Computed values

r2SCAN+U run on Mo2NaO15P3RhTl (No. 11) finished: calculated minimum direct energy gap = 1.28 eV
r2SCAN run on SrV3NSe4 (Amm2) finished: heat of formation = -1.12 eV per atom